Computed values

Formula  System  Theory  Remark  Maxwellian EII rate coefficient at kT_e = 2 eV [m³/s]  Maxwellian EII rate coefficient at kT_e = 3 eV [m³/s]  Maxwellian EII rate coefficient at kT_e = 5 eV [m³/s]  Maxwellian EII rate coefficient at kT_e = 10 eV [m³/s]
gaseous Se(NH2)(OiPr)  name: amido(isopropoxo)selenium  binary-encounter-Bethe (BEB) theory on Hartree-Fock orbitals with an ωB97M-V threshold  not checked against measurements  4.8e-16  3.3e-15  2e-14  1e-13